formula	space group	case	method	result
GaTaMoO6	P42nm	-	HSE06	computed least direct gap 1.74 eV
Ca3Al2C2O2	R-3m	(10-17) slab	r2SCAN	ionization potential 2.9 eV